* bare Pt(111) surface, ordered monolayer of the carboxylic acid C7H5F9O2 (R-COOH → RCOO* + ½ H2, R = 1H,1H,2H,2H-perfluorohexyl), molecular coverage 2.5 nm⁻², 1 per periodic cell: optB88-vdW on rev-vdW-DF2 geometries (remark: this kind of calculation missed its lab check; such changes were mostly too negative; noisy by about 0.05 eV) work function shift ΔΦ on coating -0.12 eV
* Sn_2 cluster on the clean wurtzite ZnO(10-10) surface, putative global minimum, unreacted with the surface: r²SCAN+rVV10 (remark: this method missed its lab check) binding energy per atom relative to free atoms (positive = bound) 2.93 eV